HSE06, as a correction to r2SCAN run on Ga4TiO8 in C2/m, no. 12, (010) face, against: SiC finished: ionisation energy by HSE06 = 7.97 eV, electron affinity by HSE06 = 3.71 eV
HSE06, as a correction to r2SCAN+rVV10 run on Ag2ZnSiSe3S in Cm, no. 8, (11-2) face (remark: about 0.9 eV more on a face of like energy) finished: ionisation energy by HSE06 = 5.66 eV, electron affinity by HSE06 at the most stable face = 3.98 eV
HSE06, as a correction to r2SCAN+rVV10 run on CuCd2GaTe4 in I-42m, (110) surface finished: ionisation energy by HSE06 = 5.42 eV, electron affinity by HSE06 at the most stable face = 4.08 eV
HSE06, as a correction to r2SCAN+rVV10 run on Al2GeTe in I-42d, no. 122, (110) face finished: ionisation energy by HSE06 = 5.19 eV, electron affinity by HSE06 at the most stable face = 3.63 eV
HSE06, as a correction to r2SCAN+rVV10 run on CaZnF4 in I4_1/a, no. 88, (001) face finished: ionisation energy by HSE06 = 10.30 eV, electron affinity by HSE06 = 2.46 eV
HSE06, as a correction to r2SCAN+rVV10 run on MgHg4Te5 in I-4m2, (100) surface finished: ionisation energy by HSE06 = 5.32 eV, electron affinity by HSE06 = 4.73 eV
HSE06, as a correction to r2SCAN+rVV10 run on KInCr2O8 in R-3, no. 148, (0001) face, atoms: as cut, against: CdTe finished: ionisation energy by HSE06 = 7.13 eV, electron affinity by HSE06 = 3.07 eV
HSE06, as a correction to r2SCAN+rVV10 run on layered lithium niobite, (11-20) face, against: water finished: ionisation energy by HSE06 = 3.55 eV, electron affinity by HSE06 = 1.14 eV